r²SCAN gives monoclinic AgMgSe$_{4}$Sn$_{2}$ (P2/m) an energy of formation of -0.60 eV per atom. r²SCAN gives NBrCl (P-1) a r2SCAN gap without the coupling of 2.06 eV. r²SCAN predicts that cubic NdCu2In (Fm-3m) has a bulk modulus of 87 GPa. r2SCAN+rVV10 predicts that rhombohedral Br$_{6}$GeNa$_{2}$Pb (R3) has a mean Bader charge (Na) of 0.87 e, a mean Bader charge (Pb) of 1.20 e, a mean Bader charge (Ge) of 1.03 e and a mean Bader charge (Br) of -0.66 e. r²SCAN predicts that tetragonal BaFS$_{2}$Sc (P4/mmm) has a bulk modulus of 76 GPa. r²SCAN gives trigonal IMnO$_{6}$Tl (P312) a field gradient Vzz (I) of 3.30 ×10²¹ V/m², a field gradient's asymmetry (I) of 0.05, a quadrupole coupling size (I) of 54.9 MHz, a highest NQR line (I) of 16.5 MHz, a field gradient Vzz (O) of 12.1 ×10²¹ V/m² and a field gradient's asymmetry (O) of 0.78. r²SCAN gives orthorhombic Ag$_{5}$Al$_{5}$BaSr (Amm2) an interband ε2 (3 eV) of 13 and an interband ε2 (5 eV) of 4.3. r²SCAN gives Ti2PS (R3m) a width of hyperbolic range of 0.00 eV and a mean interband ε2 from 800 to 2500 nm of 32.